Simulation summary

HSE predicts that the (110) ordered Sb2Se1.5Te1.5 surface in P-1 (14.0 Å thick) has a computed smallest direct gap of 0.770 eV.